r2SCAN molecular dynamics predicts that one impact of a neutral 25 eV Ar atom on Si(100)-(2×1), with one F on each dimer atom (incident along the normal, aimed at a point 0.1 Å from the highest Si atom, on a line that passes 0.59 Å from F 1.5 Å above the top and 0.10 Å from Si at the top, slab at 0 K) (remark: not checked against measurements; one trajectory, not a mean) has a number of the slab's bonds left broken (between the atoms that remain, after relaxing) of 2 and a number of new bonds in the slab (between the atoms that remain, after relaxing) of 2.

HSE06 gives the V<sub>Al</sub>–B<sub>Al</sub> pair in AlN (charge -2, spin 1/2, about C1 symmetry, nucleus: N with 1 B at 1.59 Å and 2 Al at 1.94 to 1.95 Å, with the most spin) an a<sub>iso</sub>(¹⁴N) of 31.2 MHz, a ¹⁴N anisotropic hyperfine constant b (A∥ = a + 2b) of 38.7 MHz, a C<sub>Q</sub>(¹⁴N) of 4.64 MHz, a quadrupolar asymmetry parameter η<sub>Q</sub> of 0.48, a local spin population from Voronoi analysis of 0.829 electrons and a spin-up minus spin-down s occupation in the atom's PAW sphere of 0.022 electrons.

RPBE//rev-vdW-DF2 gives adsorbed CH<sub>2</sub>NH on Si-terminated Mo<sub>3</sub>Si(110) (remark: the same calculation in rev-vdW-DF2 missed its lab check) a surface binding energy of the adsorbate, E<sub>b</sub> (negative if bound) of -0.93 eV and a formation energy (gas-phase references: CH<sub>4</sub>, NH<sub>3</sub>, H<sub>2</sub>) of 1.52 eV.

r2SCAN gives Mn<sub>Ga</sub> in GaN (net spin 3 μB at charge +1 and 4 μB at charge 0) (remark: such energies were too low in their lab check) a vertical photoluminescence energy for electron capture at charge +1 of 0.92 eV, an E<sub>opt</sub> (vertical), electron photoionization to the conduction band from charge 0 of 2.09 eV, a vertical photoluminescence energy for hole capture at charge 0 of 0.27 eV and a vertical absorption energy for exciting a valence band electron to the defect at charge +1 of 1.44 eV.

ωB97X-D3(BJ) predicts that gaseous GeH2(CF3)⁻ (singlet, anion of: dihydrido(trifluoromethyl)germanium) has a Hirshfeld charge on Ge of -0.29 e, a Hirshfeld charge on each H atom of -0.15 e and a CF3 Hirshfeld charge of -0.42 e.

transition-state theory on r2SCAN+rVV10 gives the reaction Si-N + H2O → Si-OH + H-N of one molecule with one Si-N bond in amorphous SiOCN with 11 at.% H (Si<sub>40</sub>O<sub>40</sub>N<sub>18</sub>C<sub>10</sub>H<sub>14</sub> model) (at one 1.73 Å bond picked for a low transition state, with the attacked Si bonded to 2 O, 1 N and 1 C, and the leaving N to 3 Si at angles of 107° and 135° to the bond) (remark: not checked against measurements; the glass is a bond-switching model; may be several orders of magnitude too high; rough, as the saddle's unstable mode wasn't resolved; the attacked bond doesn't fully break; no tunnelling or back reaction) a common logarithm of the rate constant in s⁻¹ at T = 25 °C, given a molecule neighboring the bond of -4.8 and a log10 of the reaction rate per bond in s⁻¹ at 25 °C, in equilibrium with the gas at 1 bar of -4.9.

optB88-vdW//rev-vdW-DF2 predicts that NH<sub>3</sub>(a) → NH<sub>2</sub>(a) + H(a) on the Mo(110) surface with a preadsorbed bromine density of 3.6 atoms/nm² (1.12 nm² cell) (remark: the same calculation in rev-vdW-DF2 missed its lab check on clean surfaces' barriers; any barrier to entering the layer is left out) has an apparent activation barrier, referenced to the gas-phase reactant of -0.33 eV.

PBE0-D3(BJ) gives the gas-phase reaction CF3Cl → CF3 + Cl a BDE at 298 K of 354.0 kJ/mol and a reaction entropy at 298 K and 1 bar of 144 J/(mol K).